First-principles data

monoclinic ordered Na2Se0.5S2.5 (Cm, No. 8) was studied in HSE03 (remark: doubtful: it includes the strain energy of another functional's geometry), where its E_mix (ref. Na2S3 and Na2Se3, both Cmc21) equals 3.813 meV per atom.